First-principles data

At the binary-encounter-Bethe (BEB) theory on Hartree-Fock orbitals with an ωB97M-V threshold level, gaseous SnCl2I2 (name: dichlorodiiodotin) (remark: not checked against measurements) shows a total electron impact ionisation cross-section at 12 eV of 0.810 Å², a total electron impact ionisation cross-section at 15 eV of 3.74 Å², a total electron impact ionisation cross-section at 20 eV of 8.79 Å², a total electron impact ionisation cross-section at 30 eV of 14.7 Å², a total electron impact ionisation cross-section at 50 eV of 18.6 Å² and a total electron impact ionisation cross-section at 70 eV of 18.7 Å².
At the r2SCAN meta-GGA level, vacancy-assisted diffusion of substitutional Zr on Cu sites in Cu (copper) [Fm-3m, no. 225] (path: the lowest for long-range travel) (remark: the same calculation in PBEsol missed its lab check) shows a migration volume ΔV<sub>m</sub> = ∂E<sub>m</sub>/∂P of 2.6 Å³, a rate of change of the diffusion barrier with equibiaxial tensile strain in the (111) plane, lowest value over orientations of -50 meV/%, a dE_m/dε for in-plane biaxial strain, (111) plane (ε > 0 in tension, max. over orientations) of -19 meV/%, a minimum strain derivative of the migration barrier over orientations, uniaxial stress along [100] (tensile strain positive) of -63 meV/% and a (∂E<sub>m</sub>/∂ε)_max over orientations, uniaxial stress along [100], tension positive of 50 meV/%.